DFT results

the gas-phase protolysis Pt(MeCp)(CH3)3 + CH3CH2OH → Pt(CH3CH2O)(MeCp)(CH3)2 + CH4 by PW6B95-D3(BJ)//ωB97X-D3(BJ) (remark: the same calculation in ωB97M-V missed its lab check on activation energies) -> activation enthalpy at 298 K (from separated reactants, singlet path) 175.7 kJ/mol
gas-phase insertion pathway from SiH₂Cl₂ + SiHCl to SiH₂ClSiHCl₂ by ωB97M-V//ωB97X-D3(BJ) (remark: this method missed its lab check on activation energies) -> activation enthalpy at 298 K (from separated reactants, singlet path) 1.0 kJ/mol
the gas-phase protolysis GeH4 + HN(CH3)2 → GeH3N(CH3)2 + H2 by PW6B95-D3(BJ)//ωB97X-D3(BJ) (remark: the same calculation in ωB97M-V missed its lab check on activation energies) -> activation enthalpy at 298 K (from separated reactants, singlet path) 179.6 kJ/mol
gas-phase reaction Hf(CH3O)(MeCp)2(CH3) + HOSiH2OSiH2OH → Hf(OSiH2OSiH2OH)(CH3O)(MeCp)2 + CH4, path: direct proton transfer from the second OH; second reactant: a molecular model of a pair of neighbouring silanols; surface modeled: silica by PBE0-D3(BJ)//ωB97X-D3(BJ) (remark: not checked against measurements) -> activation enthalpy at 298 K (from separated reactants, singlet path) -4.8 kJ/mol
the gas-phase ligand exchange In(CH3)3 + GeH4 → InH(CH3)2 + GeH3CH3 by PBE0-D3(BJ)//ωB97X-D3(BJ) (remark: not checked against measurements) -> activation enthalpy at 298 K (from separated reactants, singlet path) 131.3 kJ/mol
gas-phase abstraction Ru(η4-C4H6)(η6-C6H5Et) + NH₂ → Ru(cyclo[C(CH₂CH₂)CHCHCHCHCH])(CH₂CHCHCH₂) + NH₃, PhEt: ethylbenzene by PBE0-D3(BJ)//ωB97X-D3(BJ) (remark: the same calculation in ωB97M-V missed its lab check on activation energies) -> activation enthalpy at 298 K (from separated reactants, doublet path) 14.8 kJ/mol
gas-phase protolysis Co(EtCp)2 + N2H4 → Co(NH2NH)(EtCp) + EtCpH, EtCpH: 1-ethylcyclopentadiene by r²SCAN-D4//ωB97X-D3(BJ) (remark: the same calculation in ωB97M-V missed its lab check on activation energies; the saddle lies below the separated products) -> activation enthalpy at 298 K (from separated reactants, doublet path) 92.2 kJ/mol
gas-phase reaction Rh(C5H5)(C4H6) + CH₃SH → Rh(CH₂CHCHCH₂)(CH₃S) + C5H6 by PBE0-D3(BJ)//ωB97X-D3(BJ) (remark: the same calculation in ωB97M-V missed its lab check on activation energies; the saddle lies below the separated products; part of the path wasn't followed, so the barrier may be higher) -> activation enthalpy at 298 K (from separated reactants, singlet path) 73.3 kJ/mol
the gas-phase protolysis Ti(CH3)Cl3 + (CH3)2NNH2 → Ti(CH3N(CH3)NH)(CH3)Cl2 + HCl by ωB97M-V//ωB97X-D3(BJ) (remark: this method missed its lab check on activation energies) -> activation enthalpy at 298 K (from separated reactants, singlet path) 18.3 kJ/mol
homogeneous gas-phase protolytic reaction between WH(O)Cl₃ and H₂ producing WH₂(O)Cl₂ and HCl by ωB97M-V//ωB97X-D3(BJ) (ωB97X-V for some structures) (remark: this method missed its lab check on activation energies) -> activation enthalpy at 298 K (from separated reactants, singlet path) 113.9 kJ/mol
the gas-phase protolysis SiH(N(CH3)2)3 + HBr → SiBr(N(CH3)2)3 + H2 by ωB97M-V//ωB97X-D3(BJ) (remark: this method missed its lab check on activation energies) -> activation enthalpy at 298 K (from separated reactants, singlet path) 92.8 kJ/mol
protonolysis reaction WBr₅ + HN(CH₃)₂ → W(N(CH₃)₂)Br₄ + HBr in the gas phase by PBE0-D3(BJ)//ωB97X-D3(BJ) (remark: the same calculation in ωB97M-V missed its lab check on activation energies; strong spin-orbit coupling is left out) -> activation enthalpy at 298 K (from separated reactants, doublet path) 15.6 kJ/mol